DFT results

- individual Bi atom on an uncovered GaN(101̄0) substrate: HSE06//r2SCAN+rVV10 (remark: the same calculation in r2SCAN+rVV10 missed its lab check on barriers; assumes that the spin changes freely along the path) lowest hopping diffusion barrier 0.871 eV, hopping barrier in the direction with the second-lowest diffusion barrier 1.472 eV
- Ag adatom on clean wz-ZnO(101̄0), single-adatom limit: rev-vdW-DF2 (remark: the same calculation in r2SCAN+rVV10 missed its lab check on barriers) lowest hopping diffusion barrier 0.047 eV, hopping barrier in the direction with the second-lowest diffusion barrier 0.321 eV
- Cl adatom on W(211): r2SCAN+rVV10 (remark: this method missed its lab check on barriers; the program warned about an electronic state; the slab's magnetism may be an artefact) lowest hopping diffusion barrier 0.504 eV, hopping barrier in the direction with the second-lowest diffusion barrier 1.059 eV
- one molybdenum atom adsorbed on a 1T-phase SnS₂ monolayer: HSE06//r2SCAN+rVV10 (remark: the same calculation in r2SCAN+rVV10 missed its lab check on barriers; assumes that the spin changes freely along the path) lowest hopping diffusion barrier 1.455 eV
- a single C adatom on bare cubic TaN(100), distorted: rev-vdW-DF2 (remark: the same calculation in r2SCAN+rVV10 missed its lab check on barriers; the adatom is metastable, as it's lower once it enters or rearranges the surface; it may sink or react before it hops; a soft, vacancy-free slab, unlike the real crystal) lowest hopping diffusion barrier 2.119 eV, hopping barrier in the direction with the second-lowest diffusion barrier 2.169 eV
- a single Ga adatom on Ru(0001): RPBE (remark: the same calculation in r2SCAN+rVV10 missed its lab check on barriers) lowest hopping diffusion barrier 0.124 eV
- W monomer on Cu(100) with a quarter of the first-layer atoms replaced by Ta: GGA-PBEsol (remark: not checked against measurements; a lower site may have been missed; the adatom is metastable, as it's lower once it enters or rearranges the surface; it may sink or react before it hops; the adatom is partly embedded, or the surface buckles under it; probably depends on the cell's size; the added element's arrangement is assumed) lowest hopping diffusion barrier 0.577 eV
- single Zn atom adsorbed on TiN(111) with a monolayer of NH in the positions the next N layer would occupy: r2SCAN+rVV10 (remark: this method missed its lab check on barriers; an idealized termination) lowest hopping diffusion barrier 0.014 eV